- La2NiAu [Pmc21]: DFT-r2SCAN shear modulus G 13.9 GPa, Young's modulus E 39.1 GPa, Poisson's ratio ν 0.40, ρ_calc 8.74 g/cc, bulk modulus 67.0 GPa, universal anisotropic index 0.29
- BiGaTeO6 [P-31c]: DFT-r2SCAN shear modulus G 69.8 GPa, Young's modulus E 181 GPa, Poisson's ratio ν 0.30, ρ_calc 7.21 g/cc, bulk modulus 147 GPa, universal anisotropic index 0.69